Computed values

Within r2SCAN meta-GGA, BaPd₃Ti₄O₁₂ (space group No. 197) is found to have a D_calc of 6.34 g/cm3, a decomposition energy ΔEd (compound minus competing phases) of 154 meV/atom and a cohesive energy per atom of 5.75 eV per atom.